Calculated properties

ωB97M-V//r2SCAN+rVV10 run on a-SiO₂ with a surface OH coverage of 4.1 per nm², reaction [C2H2N3]* + HfCp(NMe2)3 → NMe2* + [C2H2N3]Hf(C5H5)(NMe2)2 (HfCp(NMe2)3 = (cyclopentadienyl)tris(dimethylamido)hafnium) at a full inhibitor layer of 1,2,4-triazole (bound by triazole + OH* → C2H2N3* + H2O; 3.4 per nm²), A = 1.45 nm² per cell (remark: not checked against measurements; one patch of a glass that a learned potential made; the by-product is still bonded; the slab has a lower form) finished: reaction energy (from the separated reactants to an intermediate that still holds the by-product) = -1.35 eV
r2SCAN+rVV10//rev-vdW-DF2 run on step Ru(OH)* + H* ⟶ H₂O* + Ru* on the Ru(10-11) slab (remark: this method puts whole depositions too far uphill) finished: reaction energy (each species adsorbed separately) = 1.09 eV
r2SCAN+rVV10 run on Mo(110) (clean surface), reaction [C4H9S]* + MoOF4 → F* + [C4H9S]MoOF3* at a full inhibitor layer of butanethiol (bound by BuSH → C4H9S* + ½ H2; 5.9 per nm²), A = 1.54 nm² per cell (remark: not checked against measurements) finished: reaction energy (from the separated reactants to the adsorbed products) = -0.89 eV, reaction energy (from the separated reactants to the separated products) = 1.95 eV
r2SCAN+rVV10 run on clean strained Ge(001)-(2×1), ε_∥ = +1.5%, reaction Si2H6(g) → SiH3* + SiH3* (dissociative adsorption; the two halves go to facing atoms of two dimer rows) at whichever two nearby dimer atoms give the lowest path (bare Ge and bare Ge), A = 2.64 nm² per surface cell (remark: not checked against measurements; other bonds change too; the product isn't quite the equation's) finished: reaction energy (from the separated reactants to the product) = 0.11 eV
HSE06-D3(BJ)//r2SCAN+rVV10 run on 2×1-reconstructed clean Si(001), reaction SiH3CH3(g) → SiH2CH3* + H* (dissociative adsorption) at neighbouring atoms of two dimers in one row (bare Si and bare Si), A = 2.36 nm² per surface cell (remark: not checked against measurements; a state with two lone dangling bonds may have a lower, spin-polarized form) finished: reaction energy (from the separated reactants to the product) = -2.21 eV
r2SCAN+rVV10//rev-vdW-DF2 run on reaction Ir(MeCp)* + O* → Ir(cyclo[C(CH2)CHCHCHCH])* + OH* on Ir(211) (remark: this method puts whole depositions too far uphill) finished: reaction energy (each species adsorbed separately) = -0.79 eV
r2SCAN+rVV10//rev-vdW-DF2 run on the reaction CH3CH* → CH3* + CH* on Ni-terminated δ-Ni2Si(100) (axes b < a < c) (remark: not checked against measurements) finished: reaction energy (each species adsorbed separately) = 0.15 eV
rev-vdW-DF2 run on the reaction MoCl4* + SiI3* → MoCl3* + SiClI3* on Si-terminated Mo3Si(110) (remark: this method puts whole depositions too far uphill) finished: reaction energy (each species adsorbed separately) = -0.23 eV
r2SCAN+rVV10//rev-vdW-DF2 run on dissociation of adsorbed SiFI₃ into adsorbed SiI₃ and F on the Ni/Si-terminated NiSi(111) surface (remark: not checked against measurements) finished: reaction energy (each species adsorbed separately) = -1.72 eV
r2SCAN+rVV10//rev-vdW-DF2 run on reaction TiHCpCl2* + H* → TiCpCl2* + H2* on Al-terminated Al3Ti(110) (remark: this method puts whole depositions too far uphill; may include the slab's own magnetism) finished: reaction energy (each species adsorbed separately) = 0.41 eV
optB88-vdW//r2SCAN+rVV10 run on bare TiN(100), reaction MoF6 → MoF5* + F* at a full inhibitor layer of bis(dimethylamino)dimethylsilane (bound by SiMe2(NMe2)2 → SiC4H12N* + C2H6N*; 1.1 per nm²), 1.78 nm² cell (remark: not checked against measurements; its electronic state is in doubt) finished: reaction energy (from the separated reactants to the adsorbed products) = -5.98 eV
r2SCAN+rVV10//rev-vdW-DF2 run on surface reaction Al(CH₃)₂_ads → Al(CH₃)_ads + CH₃_ads over Rh(211) (remark: this method puts whole depositions too far uphill; the slab's lower magnetic state isn't used) finished: reaction energy (each species adsorbed separately) = -0.63 eV
r2SCAN+rVV10//rev-vdW-DF2 run on surface reaction Al(N(CH₃)₂)[MeC(NMe)2]* → Al(N(CH₃)₂)* + MeC(NMe)2* on Al₃Sc(111) terminated by Al and Sc, Me-amd: N,N'-dimethylacetamidinate (remark: this method puts whole depositions too far uphill) finished: reaction energy (each species adsorbed separately) = 0.43 eV
rev-vdW-DF2//r2SCAN+rVV10 run on a-HfO₂ with a surface OH coverage of 6.7 per nm², reaction O-H* + HfCp2Me2 → O-Hf(C5H5)2Me* + CH4 (HfCp2Me2 = bis(cyclopentadienyl)dimethylhafnium), A = 1.19 nm² per cell (remark: not checked against measurements; one patch of a glass that a learned potential made) finished: reaction energy (from the separated reactants to the adsorbed products) = -2.49 eV, reaction energy (from the separated reactants to the separated products) = -2.22 eV, desorption energy of the gaseous product = 0.26 eV
r2SCAN+rVV10//rev-vdW-DF2 run on RuH(PF₃)₄(ads) → RuH(PF₃)₃(ads) + PF₃(ads) on RuAl(100) with Al termination (remark: this method puts whole depositions too far uphill; an adsorbate has partly split) finished: reaction energy (each species adsorbed separately) = -1.90 eV